dissociation of Si2H6* into SiH3SiH2* and H* on the Si-terminated C54 TiSi2(111) surface precovered with 5.9 I atoms/nm², slab area 1.36 × 10⁻¹⁴ cm² per cell | rev-vdW-DF2 (remark: not checked against measurements; the surface itself rearranges; the layer rearranges into a higher form than its reference, and a lower one may exist; the layer has a lower arrangement that the search missed) | reaction energy (each species adsorbed separately): -0.22 eV
gaseous SbCl2(NMe3), name: dichloro(trimethylamine)antimony | ωB97M-V//ωB97X-D3(BJ) (remark: not checked against measurements) | adiabatic electron affinity: 1.68 eV
amorphous indium zinc oxide with an atomic In:Zn ratio of 1:5, O atom (bonded to 1 In and 3 Zn; 3.05 Å from the defect) at interstitial H (charge -1; as a hydroxyl; nearest metals Zn at 2.4 Å, Zn at 2.4 Å, Zn at 2.6 Å, Zn at 2.8 Å and In at 2.9 Å) | r²SCAN (remark: not checked against measurements; a learned potential made the glass; it may ionize in a larger cell; metals trap two of the electrons, and in HSE06 such forms are almost never as stable as charge +1; without the cell's charged background, about 0.2 eV higher per unit of positive charge; with the core hole its sign may differ) | initial-state O 1s binding-energy shift (relative to its element's mean in the defect-free film): 0.05 eV | initial-state O 1s binding-energy shift (relative to the same atom without the defect): -0.03 eV
amorphous In-Ga-Zn oxide (In:Ga:Zn = 1:4:1), Ga atom (bonded to 4 O; to 5 O without the defect; 2.40 Å from the defect) at an O vacancy (charge 0; the missing O was bonded to 3 Ga and 1 Zn; nearest metals Ga at 1.4 Å, Ga at 1.8 Å, Ga at 2.4 Å, Zn at 2.5 Å and Ga at 3.7 Å) | r²SCAN (remark: such values missed their lab check; a learned potential made the glass) | quadrupole coupling C_Q of ⁷¹Ga: -15.8 MHz | field-gradient asymmetry η: 0.86
wurtzite aluminum nitride in P6_3mc, Ge_{Al}–Be_{Al} center, +1 charge state, S = 1/2, symmetry close to C1 | PBEsol on HSE06 geometries | net spin on all the Al atoms: 0.02 electrons | net spin on all the Be atoms: 0.01 electrons | net spin on all the Ge atoms: 0.00 electrons | net spin on all the N atoms: 0.97 electrons
regular Si-Ge bond near the interface of SiO2 on Ge(001), 0.2 Å into the amorphous SiO2 from interface 2, total charge 0, reaction: Si-Ge + HF → Si-F + H-Ge | r2SCAN+rVV10 (remark: one path at one site in one model; an end point may not be fully relaxed; not checked against measurements) | reverse barrier: 1.76 eV
amorphous indium zinc oxide with an atomic In:Zn ratio of 5:1, In atom (bonded to 6 O; 3.67 Å from the defect) at an O vacancy (charge 0; the missing O was bonded to 1 In and 2 Zn; nearest metals Zn at 1.6 Å, Zn at 1.6 Å, In at 1.8 Å, In at 3.1 Å and In at 3.6 Å) | r²SCAN (remark: such values missed their lab check, which had only other elements; a learned potential made the glass) | quadrupole coupling C_Q of ¹¹⁵In: -316 MHz | field-gradient asymmetry η: 0.37
amorphous mixed oxide of indium, gallium and zinc in the atomic proportions 1:3:6, Zn atom (bonded to 3 O and 1 H; to 4 O without the defect; 1.72 Å from the defect) at an O vacancy holding one H (charge +1; as H on metal; the missing O was bonded to 1 Ga and 2 Zn; nearest metals Zn at 1.8 Å, Ga at 1.8 Å, Ga at 2.8 Å, Zn at 2.9 Å and Zn at 3.4 Å) | r²SCAN (remark: such values missed their lab check; a learned potential made the glass) | quadrupole coupling C_Q of ⁶⁷Zn: -11.5 MHz | field-gradient asymmetry η: 0.83
α-cristobalite SiO2(101) with 4.9 single silanols per nm², reaction O-SiH3* + glycol → O-SiH2(OCH2CH2OH)* + H2 (co-reactant's ligand exchange; following O-H* + SiH3(NiPr2) → O-SiH3* + HNiPr2; the grafted Si is bonded to one O of the surface), 1.63 nm² cell | HSE06-D3(BJ)//r2SCAN+rVV10 with a ωB97M-V cluster correction (remark: r2SCAN+rVV10 missed its lab check on barriers; a higher saddle may lie on the way) | activation barrier (from the adsorbed state): 1.70 eV | transition-state energy (relative to the separated reactants): 0.72 eV | reverse barrier (from the adsorbed products): 2.23 eV
the reaction Si2H6* → SiH3SiH2* + H* on Si-terminated PtSi(011) (axes b < a < c) precovered with 3.8 CH2CHCH2 per nm², 1.58 nm² cell | harmonic transition-state theory on RPBE//rev-vdW-DF2 (remark: the saddle has no imaginary mode on a rigid slab; the barrier may be too low, as DFT didn't follow the whole path; the reactant is unbound in this method, so this means little) | log10 of the forward rate constant in s⁻¹ (200 °C): -1.0 | log10 of the forward rate constant in s⁻¹ (300 °C): 1.1 | log10 of the forward rate constant in s⁻¹ (400 °C): 2.5
reaction TiCpCl3* → TiCl3* + (Cp)* on Al-terminated γ-TiAl(110) precovered with 5.8 C2H5 per nm², slab area 1.37 × 10⁻¹⁴ cm² per cell | harmonic transition-state theory on rev-vdW-DF2 (remark: this method missed its lab check on clean surfaces' barriers; the surface itself rearranges; the layer rearranges into a higher form than its reference, and a lower one may exist; may include a further rebuilding of the surface; only an estimate, as no saddle converged; may be too fast, as any rise to the separated fragments isn't counted) | log10 of the forward rate constant in s⁻¹ (200 °C): -27.8 | log10 of the forward rate constant in s⁻¹ (300 °C): -20.7 | log10 of the forward rate constant in s⁻¹ (400 °C): -15.7 | log10 of the reaction probability per collision from the gas (300 °C, if the layer doesn't block it): -33.3
near-surface diffusion of atomic S into the Mo(111) slab, 1.9 S/nm², surface → subsurface (2.15–4.3 Å), most stable sites | rev-vdW-DF2 + harmonic transition-state theory (remark: not checked against measurements; the saddle leads to a state with a displaced host atom) | log10 of the rate constant in s⁻¹ (200 °C): -58.3 | log10 of the rate constant in s⁻¹ (300 °C): -46.0 | log10 of the rate constant in s⁻¹ (400 °C): -37.3